the Rh (001)–SnO₂ (101) interface was studied in r²SCAN+rVV10, where its spacing equals 1.65 Å.
a hexagonal CdS (11-20)/orthorhombic OsSb₂ (010) junction was studied in r²SCAN+rVV10, where its work of separation equals 0.71 J/m², its shortest distance across equals 2.45 Å and its interface dipole equals 0.00 eV.